Calculated properties

At the r2SCAN level, a neutral In vacancy in antiperovskite Sc3InC (In-rich regime) shows a defect formation energy of 4.3 eV.